According to r²SCAN+rVV10 shifted to the HSE06 gap, C10H10Cl4I2N2O2U (C2/m) has an absorption threshold for vertical transitions at α = 1 μm⁻¹ of 3.98 eV, a computed absorption threshold measured from the band-gap energy of 0.31 eV, an absorption threshold for vertical transitions at α = 10 μm⁻¹ of 4.54 eV, a coefficient of direct absorption for 589 nm light of 0.00 per μm and an ideal solar cell efficiency for a 0.5 μm thick absorber with direct absorption only of 0.1 %.